Calculated properties

1. Sr3Pt7Zn2 (R-3m): r²SCAN spectral width of the indefinite-permittivity range 0.00 eV, avg. Im ε_inter for λ from 800 to 2500 nm 38
2. MnSeO4·H2O (C2/c): r2SCAN+U ⟨μ_spin(Mn)⟩ including induced moments 5 μ_B